First-principles data

- HgTe3 [#5], temperature: 300, bands: hse06, carriers: electrons, doping: 19: perturbation theory (r2SCAN) ε∞ used in AMSET 26.5
- lithium metathiogermanate (Li2GeS3) [#44]: ensemble Monte Carlo (on r2SCAN's valleys corrected by HSE06) (remark: with couplings borrowed from higher states) MC-simulated electron mobility μn along the applied field 130 cm²/Vs, average energy per electron in an electric field of 100 kV/cm 0.050 eV, average electron velocity over the first 50 nm at 100 kV/cm 0.87 10⁷ cm/s, drift velocity of electrons in an electric field of 100 kV/cm 0.90 10⁷ cm/s
- AlGaK2Se4 [#15]: DFT (r2SCAN) V/N 28 A^3/atom
- O4SnTi [#30], gap: HSE06, wavelength: 589, thickness: 500: r2SCAN with independent particles and HSE06's gap, at 589 nm index of refraction at λ = 589 nm (if hν is below the direct bandgap) 2.20, birefringence Δn at 589 nm for a photon energy below the direct gap 0.106
- Cu2NiO4Ti [#13]: r2SCAN+DMFT at 600 K with no U on the anions, paramagnetic, at long wavelengths zero-frequency electronic refractive index n(0) within DMFT 2.61
- B2CoCrO6 [#15]: r2SCAN+U V/N 8 A^3/atom
- CdMn5Al4As4Se6 [R3m], temperature: 300: Boltzmann equation in r2SCAN mean phonon Γ/ω (r2SCAN, 300 K) 1.3 %, r2SCAN BTE coherent share of κ_lat at 300 K 1.97 %
- SeTe8 [#5]: DFT (r2SCAN) magnetic moment per atom 0.0 μB/atom
- AgCu3O2 [#214], temperature: 600, bands: hse06, carriers: electrons, doping: 19: derived from AMSET without the carriers' screening of phonons (r2SCAN's bands fitted to HSE06's, with spin-orbit coupling), and from the phonons' Boltzmann equation (r2SCAN+U) dimensionless figure of merit at 600 K, optimised over electron concentration, with the phonon thermal conductivity scaled from 300 K 0.41
- HgGaAlSiAs4 [Pc]: hybrid DFT (HSE06) theoretical minimum direct band gap 1.54 eV, theoretical Eg^SOC 1.44 eV
- Mg2N2Zn [#166], temperature: 300, grain: 20: Boltzmann equation in PET-MAD, on a structure that the potential relaxed and DFT didn't directionally averaged lattice contribution to the thermal conductivity at 300 K (MLFF + BTE) 33.39 W/m-K, lattice thermal conductivity along the most conductive direction at 300 K from the Boltzmann transport equation with a machine-learned potential 40.75 W/m-K, lowest principal lattice thermal conductivity (LTC) at 300 K from a phonon BTE calculation with a machine learning potential (MLP) 29.71 W/m-K, κL anisotropy (max/min) at 300 K from the phonon BTE with an ML potential 1.37, average lattice thermal conductivity without isotope scattering at 300 K from the Boltzmann transport equation with a machine-learned interatomic potential 37.47 W/m-K, avg. phonon linewidth/frequency (300 K, BTE, ML potential) 0.67 %
- K2Te4Zn3 [#72]: r2SCAN+rVV10 ρ 4.69 g cm⁻³, E_coh per atom 2.67 eV per atom
- Al2KNaSb8 [#6], (10-2) facet: r2SCAN+rVV10 (remark: perhaps lowered by a distortion) surface energy 0.6 J m-2
- C3Fe2U2 [#12], (31-1) facet: DFT (r2SCAN) vacuum work function 3.1 eV
- HfO6Pb2Ti [#14], gap: HSE06, wavelength: 532, thickness: 500: r2SCAN with independent particles and HSE06's gap spread in the absorption edge across light polarizations 0.11 eV, optical absorption coefficient α at 532 nm 0.00 per μm, maximum theoretical power conversion efficiency (PCE) of a solar absorber layer 500 nm thick 0.1 %, ε∞ (IPA) 5.81, νd 20.5
- scandium aluminate (ScAlO3) [#148]: G₀W₀@r2SCAN, with spin-orbit coupling where it matters, at 300 K valence-band density of states mass from G₀W₀ 9.86 m_0
- rutile GeO2 [P42/mnm]: AMSET (r2SCAN's bands fitted to HSE06's, with spin-orbit coupling) POP share of the total electron scattering rate at 300 K (pure crystal) 88 %, AMSET n-type PF_best/PF_worst at 300 K and the optimal doping for the best axis 1.2, maximum n-type power factor along the best axis at 300 K (AMSET) 5.3 μW/(cm K²), electrical conductivity at an electron concentration of 10¹⁹ cm⁻³ and 300 K (AMSET) 307 S/cm, electron mobility at n = 10¹⁹ cm⁻³ and 300 K (AMSET) 192 cm²/Vs
- As4Ba2BrPr3 [#166], temperature: 300: r2SCAN+rVV10 proportion of heat-carrying phonon scattering due to four-phonon interactions in an r2SCAN BTE calculation at 300 K 16.5 %, phonon mean-free-path at a normalised accumulated thermal conductivity of 0.5 at 300 K (Peierls–Boltzmann equation, r²SCAN) 21.6 nm
- Mg3S4V [#166]: r2SCAN+rVV10 (remark: without scattering by spins) r2SCAN-BTE κl ∥ a at 300 K 10.90 W/m-K, r2SCAN lattice thermal conductivity κL in the b direction at 300 K from the phonon Boltzmann equation 10.90 W/m-K, r2SCAN BTE lattice thermal conductivity along c at 300 K 9.07 W/m-K, r2SCAN-BTE orientationally averaged lattice thermal conductivity at 300 K in the isotopically pure limit 10.63 W/m-K, κL along the highest-κ direction at 300 K (r2SCAN, BTE) 10.90 W/m-K
- SbSrZr [#129], spin-orbit: if heavy: the Boltzmann equation for a metal (on r2SCAN's electron-phonon coupling, with PBEsol's spin-orbit correction) ρph(300 K) from r2SCAN with any SOC correction 35.04 uOhm cm, intrinsic (phonon-limited) resistivity along the easy transport direction at 300 K 24.03 uOhm cm, resistivity anisotropy ρ_max/ρ_min 17.37, r2SCAN electron mean free path at 300 K, including any spin-orbit correction 15.9 nm, electron transport relaxation time τtr at 300 K (Drude model, r2SCAN, incl. any SOC correction) 22.9 fs, ρ(300 K) for 8 nm × 8 nm wire (r2SCAN, SOC-corrected where applicable) 47.6 uOhm cm
- Al4K4Sn19 [#217]: r2SCAN+rVV10 magnetic moment per atom 0.0 μB/atom
- As3B4Si [#215]: DFT (r2SCAN) ρ 4.57 g cm⁻³, decomposition energy (negative if stable) 182 meV per atom, E_coh per atom 4.74 eV per atom, electronic density of states at the Fermi level N(EF) 0.20 per eV per atom
- Ag5AlZn4 [#166], start: r²SCAN: G₀W₀@r2SCAN hot-electron lifetime at 2 eV (G0W0) 24.6 fs, inelastic mean free path of electrons at 2 eV from one-shot GW 26.5 nm, inelastic lifetime τ of 2 eV holes in the G0W0 approximation 14.3 fs, hole λ_inel (2 eV, G₀W₀) 15.9 nm, inelastic mean free path of electrons at 5 eV from one-shot GW 4.5 nm
- Be4CoCuO6 [#166]: r2SCAN+U ρ 4.51 g cm⁻³, decomposition energy (negative if stable) 16 meV per atom
- ZnTaMo3O8 [P21], (10-1) surface: r2SCAN+U ionization energy 4.9 eV
- K2S4U [#139]: r2SCAN with independent particles and HSE06's gap spread in the absorption edge across light polarizations 0.29 eV, ε∞ (IPA) 6.62, maximum theoretical power conversion efficiency (PCE) of a solar absorber layer 30 nm thick 18.0 %, optical absorption coefficient α at 589 nm 18.75 per μm
- CCoY [#131], (001) facet: DFT (r2SCAN) vacuum work function 2.0 eV
- copper metasilicate (CuSiO3) [#51]: r2SCAN+U magnetic moment per atom 0.0 μB/atom
- As8Ba2Ce3RaSrTh [#12], temperature: 300: r2SCAN+rVV10 r2SCAN BTE lattice thermal conductivity along c at 300 K 4.13 W/m-K
- Y5ZrN4F4 [R-3m]: r2SCAN+D4 modulus of rigidity (G) 79 GPa, Young modulus 194 GPa
- O6TiZr2 [#136]: hybrid DFT (HSE06) (remark: without LO-TO splitting) highest phonon wavenumber at q = 0 (without LO–TO splitting) 801 cm-1
- Cs4Pb3Sn [#218]: hybrid DFT (HSE06) theoretical minimum direct band gap 1.24 eV